First-principles data

1. C30H20Cd3N14S12 [P-1]: r2SCAN+rVV10 G-modulus 6.3 GPa, E 16.5 GPa, Poisson's ratio ν 0.30, density ρ 2.02 g/cm^3, hydrostatic bulk modulus 13.5 GPa, universal anisotropic index 1.6
2. BGaO4Sr [Pccn]: r2SCAN meta-GGA G-modulus 26.6 GPa, E 71.2 GPa, Poisson's ratio ν 0.34, density ρ 3.87 g/cm^3, hydrostatic bulk modulus 70.6 GPa, universal anisotropic index 1.0